r2SCAN-L run on ReB2-type RuB₂ (space group No. 194) finished: density of states within about 0.2 eV of the Fermi level = 0.390 states/eV per atom
HSE run on NbSe₂ (space group No. 136), P = 2.5 GPa finished: density of states within about 0.2 eV of the Fermi level = 0.402 states/eV per atom
PBEsol+SOC run on TiNbZn₂ (space group No. 123), +2% [100] uniaxial strain, lateral dimensions fixed finished: density of states within about 0.2 eV of the Fermi level = 0.700 states/eV per atom, mean Fermi velocity = 3.688 10⁵ m/s
TM run on AgNiTe2 (space group R-3m) finished: density of states within about 0.2 eV of the Fermi level = 0.615 states/eV per atom, mean Fermi velocity = 5.546 10⁵ m/s